r2SCAN gives the (112̄0) face of ErPdTl [P6̄2m] (terminated by 2 Pd (out of 3 Pd) over Er) a workfunction of 4.0 eV.